* K3AgAu2Cl6 in C2/m: PBEsol Hill shear modulus 1.28 GPa, polycrystalline Young's modulus (Hill) 3.68 GPa, highest phonon frequency at q = 0 for the cell used in the calculation 349.4 cm-1, excess enthalpy over a mechanical mixture of C2/m KAuCl2 and C2/m KAgCl2 -0.870 meV per atom, ν (Hill average) 0.441, polycrystalline longitudinal elastic wave velocity vl 1.983 km s⁻¹